{"formula": "Ga2InCa5", "sg": "I4/mcm", "xc": "DFT (r2SCAN)", "elastic constant C11 [GPa]": 49.5, "elastic constant C12 [GPa]": 27.0, "elastic constant C13 [GPa]": 22.6, "elastic constant C33 [GPa]": 47.4, "elastic constant C44 [GPa]": 26.0, "elastic constant C66 [GPa]": 34.4}
{"formula": "SnPt6Y", "sg": "P4/mmm", "xc": "DFT (r2SCAN)", "real part ε_1 of the complex permittivity for 633 nm light": 6.3, "absorptive part ε_2 of the complex permittivity for 633 nm light": 29}
{"formula": "Ta3MnS6", "sg": "P6322", "xc": "DFT (r2SCAN)", "shear modulus μ [GPa]": 55.4, "Young's modulus (Y) [GPa]": 135, "Poisson's coefficient ν": 0.22, "crystal density [g cm⁻³]": 7.16, "bulk modulus [GPa]": 74.3, "universal anisotropy index A^U": 0.87}
{"formula": "Zn6Au2Cu", "sg": "Immm", "xc": "DFT (r2SCAN)", "unscreened Drude ħω_p [eV]": 7.71, "lowest bare plasma energy over all polarisations [eV]": 6.96, "energy of the lowest plasmon mode [eV]": 10.70, "plasmonic FOM (−Re ε/Im ε) at 633 nm": 1.7, "solar absorptivity of the opaque material [%]": 19, "light transmittance τ_v of a 10 nm layer [%]": 30}
{"formula": "W2ErLiO8", "sg": "P2/c", "xc": "GW (G0W0@r2SCAN)", "remark": "4f levels left out", "theoretical lowest direct bandgap [eV]": 5.81, "spectral weight of the quasiparticle peak at the VBM": 0.76, "quasiparticle weight at the conduction band minimum": 0.80, "theoretical band gap with SOC [eV]": 5.62, "theoretical smallest direct gap including spin–orbit coupling (SOC) [eV]": 5.77}
{"formula": "ZnVSiO5", "sg": "P-1", "xc": "r2SCAN+U", "density-of-states mass of conduction electrons [mₑ]": 3.3, "effective density of states in the conduction band at 300 K [per cm³]": 1.5e+20, "separation between the lowest conduction band and the next one of the same spin [eV]": 0.06, "exchange splitting between the conduction band minima of the two spin channels [eV]": 0.81, "m_h* [mₑ]": 4.4, "hole DOS mass m_dh [mₑ]": 5.2}
{"formula": "NiTaSe5", "sg": "Cmcm", "xc": "r2SCAN+rVV10", "DOS at E_F [per eV per atom]": 0.21}
{"formula": "Cu3SeS2", "sg": "Cmcm", "xc": "DFT (r2SCAN)", "spectral position of the reflectivity minimum [nm]": 660, "reflectance at the dip minimum [%]": 15}
{"formula": "Ir12RuCo3", "sg": "P4/mmm", "xc": "DFT (r2SCAN)", "DOS at E_F [per eV per atom]": 0.81}
{"formula": "Na2TlOsBr8", "sg": "P2/m", "xc": "r2SCAN+rVV10", "electron effective mass along the b axis [mₑ]": 0.50, "[10−1]-direction electron mass [mₑ]": 0.57, "electron effective mass m_e* at 9° to [101] [mₑ]": 31}
{"formula": "Pt3PrB", "sg": "P4mm", "xc": "DFT (r2SCAN)", "remark": "metallic, and in good metals electrons carry most of the heat", "electronic thermal conductivity LσT at 300 K (Wiedemann–Franz) [W/mK]": 89, "bulk/shear modulus ratio": 2.78, "P-wave velocity V_P [km s⁻¹]": 4.28, "speed of sound (transverse waves) [km s⁻¹]": 2.11, "average elastic wave velocity v_m [km s⁻¹]": 2.37, "Debye temperature [K]": 277, "minimum lattice contribution to the thermal conductivity [W/mK]": 0.73}
{"formula": "Sn6PdLa2", "sg": "Amm2", "xc": "DFT (r2SCAN)", "unscreened Drude ħω_p [eV]": 3.40, "lowest bare plasma energy over all polarisations [eV]": 1.76, "energy of the lowest plasmon mode [eV]": 12.94, "plasmonic FOM (−Re ε/Im ε) at 633 nm": 0.05, "solar absorptivity of the opaque material [%]": 40, "light transmittance τ_v of a 10 nm layer [%]": 25}